Computed values

We ran r²SCAN on neutral Vac_Ti (13-fold site) in Al2 Ni1 Ti6 [#189] (27 atoms/cell) and found that its average outward displacement of the defect's nearest neighbors is -0.005 angstrom and its largest atomic shift in the host crystal is 0.167 angstrom. We ran GGA-PBEsol on S_O in Ni1 O6 Ra1 Sr1 W1 [#216] (sublattice concentration 1/24) (remark: not the ground state) and found that its M_tot per cell is 8 μB and its maximum atom-resolved spin moment is 1.597 μB.